First-principles data

Fe3Au8 in C2/m, No. 12
functional: hybrid DFT (HSE06)
calculated bandgap energy: 0.00 eV

Y2AsSb in P4/mmm, No. 123
functional: SevenNet-0 (machine-learned potential)
volume: 27.6 A^3/atom